When transport of a substitutional Si atom with an accompanying vacancy on the Ni sublattice along the Σ3 (111)[1-10] symmetric tilt grain boundary of CsCl-prototype NiAl is calculated with GGA-PBEsol (remark: not checked against measurements; a path might leave an antisite behind; a lower path may exist), the migration barrier (along [1-10]) is 2.16 eV and the migration barrier (along [11-2]) is 2.16 eV.
When the reaction AlCl3* + TMEDA(g) → AlCl3(TMEDA)* (TMEDA = tetramethylethylenediamine) at a top Al atom (originally bonded to 3 O) on bare (0001) surface of α-Al2O3 (1.37 nm² slab cell) is calculated with rev-vdW-DF2//r2SCAN+rVV10 (remark: not checked against measurements; a state may be metastable), the reaction energy of the ligand's uptake is 0.30 eV.